First-principles data

Formula  System  Theory  Remark  Segregation energy from the film center, negative if favorable [eV per Sc]
unsupported (110) slab of rutile GeO2 (space group P42/mnm) containing 6 cation layers  2×1 lateral cell (36 Å²), no adsorbates, 2 substitutional Sc at Ge sites and 1 V_O, dopants in the subsurface cation layer  PBEsol on r²SCAN+rVV10 geometries  the same calculation in r2SCAN+rVV10 missed its lab check  -0.213